{"compound": "Nb6BiSb(111)", "space_group": "F4132, No. 210", "method": "r2SCAN", "γ_surf [J/m²]": 1.89}
{"compound": "Zn2Ni2O3(O2)", "space_group": "R-3m, No. 166", "method": "r2SCAN+U", "largest local moment [μ_B]": 1.66, "Js [T]": 0.00, "energy advantage of parallel spin alignment over the best alternative arrangement [meV per magnetic atom]": -12.3}